Computed values

r2SCAN+rVV10 gives Ag2CdSiTe2Se2 (Fmm2) a maximum phonon wavenumber of 390 cm^-1, a frequency of the uppermost LO branch as q → 0 of 390 cm^-1, a phonon band center of 136 cm^-1, a Debye temperature θD from the average phonon frequency of 261 K, a max. phononic bandgap width of 149 cm^-1 and a phonon zero-point energy EZP of 25.3 meV per atom.
r²SCAN gives orthorhombic Cr1 Mg1 O4 (Cmcm) a maximum phonon wavenumber of 1053 cm^-1, a frequency of the uppermost LO branch as q → 0 of 1053 cm^-1, a phonon band center of 434 cm^-1, a Debye temperature θD from the average phonon frequency of 832 K, a max. phononic bandgap width of 333 cm^-1 and a phonon zero-point energy EZP of 80.7 meV per atom.
r²SCAN predicts that monoclinic S8 Tl1 V5 (Cm) has a maximum phonon wavenumber of 410 cm^-1, a frequency of the uppermost LO branch as q → 0 of 410 cm^-1, a phonon band center of 228 cm^-1, a Debye temperature θD from the average phonon frequency of 438 K, a max. phononic bandgap width of 0 cm^-1 and a phonon zero-point energy EZP of 42.4 meV per atom.
r²SCAN gives orthorhombic F7 Rh1 Zn1 (Imma) a maximum phonon wavenumber of 746 cm^-1, a frequency of the uppermost LO branch as q → 0 of 744 cm^-1, a phonon band center of 295 cm^-1, a Debye temperature θD from the average phonon frequency of 567 K, a max. phononic bandgap width of 86 cm^-1 and a phonon zero-point energy EZP of 54.9 meV per atom.
r²SCAN predicts that cubic Al7 Cu16 Er6 (Fm-3m) has a maximum phonon wavenumber of 340 cm^-1, a phonon band center of 170 cm^-1, a Debye temperature θD from the average phonon frequency of 326 K, a max. phononic bandgap width of 72 cm^-1, a phonon zero-point energy EZP of 31.6 meV per atom and a constant-volume specific heat capacity at 298 K of 0.307 J/g·K.
r²SCAN predicts that hexagonal C3 F1 La2 Na1 O9 (P-6m2) has a maximum phonon wavenumber of 1568 cm^-1, a frequency of the uppermost LO branch as q → 0 of 1568 cm^-1, a phonon band center of 514 cm^-1, a Debye temperature θD from the average phonon frequency of 985 K, a max. phononic bandgap width of 262 cm^-1 and a phonon zero-point energy EZP of 95.5 meV per atom.
r²SCAN gives monoclinic Ag1 S2 Sc1 (C2/m) a maximum phonon wavenumber of 395 cm^-1, a frequency of the uppermost LO branch as q → 0 of 394 cm^-1, a phonon band center of 189 cm^-1, a Debye temperature θD from the average phonon frequency of 362 K, a max. phononic bandgap width of 0 cm^-1 and a phonon zero-point energy EZP of 35.1 meV per atom.
r²SCAN predicts that orthorhombic Al1 Cu1 S4 Zr1 (Imma) (remark: may be too low, without LO-TO splitting) has a maximum phonon wavenumber of 419 cm^-1.
r²SCAN predicts that LaNiSb (F-43m) has a maximum phonon wavenumber of 172 cm^-1, a frequency of the uppermost LO branch as q → 0 of 167 cm^-1, a phonon band center of 114 cm^-1, a Debye temperature θD from the average phonon frequency of 218 K, a max. phononic bandgap width of 0 cm^-1 and a phonon zero-point energy EZP of 21.1 meV per atom.
r²SCAN predicts that L10 CoNi (P4/mmm) has a maximum phonon wavenumber of 302 cm^-1, a phonon band center of 211 cm^-1, a Debye temperature θD from the average phonon frequency of 404 K, a max. phononic bandgap width of 0 cm^-1, a phonon zero-point energy EZP of 39.2 meV per atom and a constant-volume specific heat capacity at 298 K of 0.388 J/g·K.
r²SCAN predicts that samarium gallium garnet (Sm3Ga5O12) has a maximum phonon wavenumber of 729 cm^-1, a phonon band center of 355 cm^-1, a Debye temperature θD from the average phonon frequency of 680 K, a max. phononic bandgap width of 11 cm^-1, a phonon zero-point energy EZP of 66.0 meV per atom and a constant-volume specific heat capacity at 298 K of 0.387 J/g·K. As measured, Sm3Ga5O12 (Ia-3d) has a Debye temperature of 512 K (garnet, from elastic constants).
r2SCAN+rVV10 gives C7H7CaNO6 (C2/c) a maximum phonon wavenumber of 3503 cm^-1, a frequency of the uppermost LO branch as q → 0 of 3503 cm^-1, a phonon band center of 990 cm^-1, a Debye temperature θD from the average phonon frequency of 1899 K, a max. phononic bandgap width of 1488 cm^-1 and a phonon zero-point energy EZP of 184.1 meV per atom.
r2SCAN+rVV10 predicts that antifluorite Rb2Te (Fm-3m) has a maximum phonon wavenumber of 113 cm^-1, a frequency of the uppermost LO branch as q → 0 of 113 cm^-1, a phonon band center of 67 cm^-1, a Debye temperature θD from the average phonon frequency of 128 K, a max. phononic bandgap width of 0 cm^-1 and a phonon zero-point energy EZP of 12.5 meV per atom.
r²SCAN gives rhombohedral Mn3 Rh1 S6 (R-3) a maximum phonon wavenumber of 366 cm^-1, a phonon band center of 210 cm^-1, a Debye temperature θD from the average phonon frequency of 404 K, a max. phononic bandgap width of 6 cm^-1, a phonon zero-point energy EZP of 39.1 meV per atom and a constant-volume specific heat capacity at 298 K of 0.492 J/g·K.
r²SCAN predicts that tetragonal In2 P4 Sn1 Zn1 (I-42m) has a maximum phonon wavenumber of 354 cm^-1, a phonon band center of 212 cm^-1, a Debye temperature θD from the average phonon frequency of 407 K, a max. phononic bandgap width of 106 cm^-1, a phonon zero-point energy EZP of 39.4 meV per atom and a constant-volume specific heat capacity at 298 K of 0.334 J/g·K.
r2SCAN+rVV10 gives cubic Cl1 Rb1 (Pm-3m) a maximum phonon wavenumber of 181 cm^-1, a frequency of the uppermost LO branch as q → 0 of 181 cm^-1, a phonon band center of 101 cm^-1, a Debye temperature θD from the average phonon frequency of 193 K, a max. phononic bandgap width of 0 cm^-1 and a phonon zero-point energy EZP of 18.7 meV per atom. Experiment gives Cl1 Rb1 (Fm-3m) a Debye temperature of 168.8 K. Experiment gives Cl1 Rb1 (NaCl structure, Fm-3m) a zone-centre LO phonon of 173 cm⁻¹ (80 K, inelastic neutron scattering).
r²SCAN gives trigonal Cs2 F6 Zr1 (P-3m1) a maximum phonon wavenumber of 570 cm^-1, a phonon band center of 204 cm^-1, a Debye temperature θD from the average phonon frequency of 392 K, a max. phononic bandgap width of 209 cm^-1, a phonon zero-point energy EZP of 38.0 meV per atom and a constant-volume specific heat capacity at 298 K of 0.424 J/g·K.
r²SCAN predicts that trigonal P2 Yb1 Zn2 (P-3m1) (remark: may be too low, without LO-TO splitting) has a maximum phonon wavenumber of 336 cm^-1.
r2SCAN+U predicts that orthorhombic Co1 Mg1 O4 Sn1 (Imma) has a maximum phonon wavenumber of 673 cm^-1, a frequency of the uppermost LO branch as q → 0 of 673 cm^-1, a phonon band center of 364 cm^-1, a Debye temperature θD from the average phonon frequency of 698 K, a max. phononic bandgap width of 0 cm^-1 and a phonon zero-point energy EZP of 67.7 meV per atom.
r2SCAN+rVV10 gives monoclinic S4 Ti1 Zr1 (P2/m) a maximum phonon wavenumber of 375 cm^-1, a frequency of the uppermost LO branch as q → 0 of 371 cm^-1, a phonon band center of 224 cm^-1, a Debye temperature θD from the average phonon frequency of 429 K, a max. phononic bandgap width of 0 cm^-1 and a phonon zero-point energy EZP of 41.6 meV per atom.
r2SCAN+U predicts that monoclinic Ba3 Mo1 O9 Zr2 (C2/m) has a maximum phonon wavenumber of 795 cm^-1, a frequency of the uppermost LO branch as q → 0 of 785 cm^-1, a phonon band center of 291 cm^-1, a Debye temperature θD from the average phonon frequency of 557 K, a max. phononic bandgap width of 76 cm^-1 and a phonon zero-point energy EZP of 54.0 meV per atom.
r²SCAN gives cubic Ba1 O12 Sn4 Zn3 (Im-3) a maximum phonon wavenumber of 689 cm^-1, a frequency of the uppermost LO branch as q → 0 of 689 cm^-1, a phonon band center of 330 cm^-1, a Debye temperature θD from the average phonon frequency of 633 K, a max. phononic bandgap width of 43 cm^-1 and a phonon zero-point energy EZP of 61.4 meV per atom.
r2SCAN+rVV10 predicts that rhombohedral P2 Se6 V1 (R3) (remark: has imaginary modes; may be too low, without LO-TO splitting) has a maximum phonon wavenumber of 513 cm^-1.
r²SCAN gives Hf2TiO6 (P42/mnm) a maximum phonon wavenumber of 806 cm^-1, a phonon band center of 358 cm^-1, a Debye temperature θD from the average phonon frequency of 687 K, a max. phononic bandgap width of 34 cm^-1, a phonon zero-point energy EZP of 66.6 meV per atom and a constant-volume specific heat capacity at 298 K of 0.343 J/g·K.
r²SCAN predicts that chalcopyrite AgAlSe2 (I-42d) has a maximum phonon wavenumber of 389 cm^-1, a frequency of the uppermost LO branch as q → 0 of 389 cm^-1, a phonon band center of 170 cm^-1, a Debye temperature θD from the average phonon frequency of 327 K, a max. phononic bandgap width of 115 cm^-1 and a phonon zero-point energy EZP of 31.7 meV per atom.
r2SCAN+U predicts that monoclinic Mg1 Mn1 O5 P1 (Cc) has a maximum phonon wavenumber of 1140 cm^-1, a frequency of the uppermost LO branch as q → 0 of 1140 cm^-1, a phonon band center of 466 cm^-1, a Debye temperature θD from the average phonon frequency of 893 K, a max. phononic bandgap width of 204 cm^-1 and a phonon zero-point energy EZP of 86.6 meV per atom.
r²SCAN gives hexagonal Au1 Sm1 Sn1 (P63mc) a maximum phonon wavenumber of 166 cm^-1, a phonon band center of 103 cm^-1, a Debye temperature θD from the average phonon frequency of 197 K, a max. phononic bandgap width of 0 cm^-1, a phonon zero-point energy EZP of 19.1 meV per atom and a constant-volume specific heat capacity at 298 K of 0.157 J/g·K.
r²SCAN predicts that hexagonal Cr1 Ge3 Nd1 (P63/mmc) (remark: may be too low, without LO-TO splitting) has a maximum phonon wavenumber of 290 cm^-1.
r²SCAN predicts that monoclinic F2 O9 Sr2 Ti4 (C2/m) has a maximum phonon wavenumber of 947 cm^-1, a frequency of the uppermost LO branch as q → 0 of 947 cm^-1, a phonon band center of 346 cm^-1, a Debye temperature θD from the average phonon frequency of 664 K, a max. phononic bandgap width of 0 cm^-1 and a phonon zero-point energy EZP of 64.4 meV per atom.
r²SCAN gives orthorhombic Ba1 O5 Pd1 Sr2 (Immm) (remark: has imaginary modes; may be too low, without LO-TO splitting) a maximum phonon wavenumber of 763 cm^-1.
r2SCAN+U gives Na2NiV2O4F6·2H2O (P21/c) a maximum phonon wavenumber of 3631 cm^-1, a phonon band center of 602 cm^-1, a Debye temperature θD from the average phonon frequency of 1155 K, a max. phononic bandgap width of 1837 cm^-1, a phonon zero-point energy EZP of 112.0 meV per atom and a constant-volume specific heat capacity at 298 K of 0.868 J/g·K.
r2SCAN+rVV10 predicts that Fr2TcCl6 (Fm-3m) has a maximum phonon wavenumber of 339 cm^-1, a frequency of the uppermost LO branch as q → 0 of 336 cm^-1, a phonon band center of 148 cm^-1, a Debye temperature θD from the average phonon frequency of 283 K, a max. phononic bandgap width of 83 cm^-1 and a phonon zero-point energy EZP of 27.5 meV per atom.